Within r2SCAN on HSE06 geometries, a Ti–C defect pair (Ti_Al–C_N) in 2H-AlN (charge -1, spin 1/2, about Cs symmetry, nucleus: N with 3 Al at 1.85 to 1.86 Å and 1 Ti at 2.10 Å, 2.1 Å from the atom with the most spin) is found to have a C_Q(¹⁴N) of 0.34 MHz and an atomic spin population (Voronoi partitioning) of 0.041 electrons.
Within r2SCAN on HSE06 geometries, Rh on Si's site in beta-Si3N4 (P63/m) (charge -1, spin 1, about C1 symmetry, nucleus: N with 2 Si at 1.65 to 1.66 Å and 1 Rh at 2.05 Å, 2.05 Å from the atom with the most spin) is found to have a C_Q(¹⁴N) of -1.59 MHz and an atomic spin population (Voronoi partitioning) of 0.182 electrons.
A Fe–As defect pair (Fe_Ga–As_N) in wurtzite GaN (charge +1, spin 2, about C3v symmetry, nucleus: N with 1 Fe at 1.91 Å and 3 Ga at 1.95 to 1.98 Å, 1.91 Å from the atom with the most spin, mean of 3 alike) was studied in DD-PBE0 on HSE06 geometries (remark: may be spin-contaminated; the sign means little, as η is near 1), where its C_Q(¹⁴N) equals 0.58 MHz.
A N–N defect pair (N_O–N_O) in tetragonal rutile SnO2 (charge +1, spin 1/2, about C1 symmetry, nucleus: N with 1 N at 1.42 Å and 3 Sn at 2.14 to 2.23 Å, part of the defect, 1.42 Å from the atom with the most spin) was studied in DD-PBE0 on HSE06 geometries (remark: this charge is never the stable one; the sign means little, as η is near 1), where its C_Q(¹⁴N) equals 4.02 MHz.